First-principles data

Within ωB97M-V//ωB97X-D3(BJ), the gas-phase dissociation In(SiH3)2⁻ → In(SiH3)⁻ + SiH3 (remark: not checked against measurements) is found to have a D(0 K) of 2.59 eV.
The etch step *RuO + *O → RuO2(g) (the Ru is an adatom, and takes O from the terrace) on Ru(0001) with 1.0 O/nm² on the terrace (cell area 1.01 nm²) was studied in rev-vdW-DF2//r²SCAN+rVV10 (remark: not checked against measurements; a structure isn't fully relaxed; its electronic state is in doubt; the open-shell product is less sure), where its energy change of reaction through to fully separated products equals 5.18 eV, its ΔE_des of the gaseous product equals 4.78 eV and its product desorption energy, starting from its lowest-energy adsorption mode found equals 4.97 eV.